Calculated properties

Calculations on the reaction 1/2 [RhCl(CO)2]2(g) + 1/10 Si2H6(g) → Rh(s) + 1/5 SiCl2(g) + 2 CO(g) + 3/5 HCl(g) with r²SCAN+rVV10//rev-vdW-DF2 (remark: this method missed its lab check, putting depositions too far uphill) yield a Gibbs reaction energy at 200 °C, all gases at 1 bar each of 0.22 eV, a Gibbs reaction energy at 300 °C, all gases at 1 bar each of -0.08 eV and a Gibbs reaction energy at 400 °C, all gases at 1 bar each of -0.38 eV. Calculations on the reaction 2 [Al(CH3)2Cl]2(g) + NiCl2(g) → NiAl(s) + 3 Al(CH3)Cl2(g) + 5 CH3(g) with RPBE//rev-vdW-DF2 (remark: this method missed its lab check, putting depositions too far uphill) yield a Gibbs reaction energy at 200 °C, all gases at 1 bar each of 2.15 eV.